formula & space group & functional & energy of mixing from Cd4ZnTe5 and Hg4ZnTe5 in the Cm structure [meV/atom] \\
\hline
Cd3Hg5Zn2Te10 & P1 & PBEsol & 3.212 \\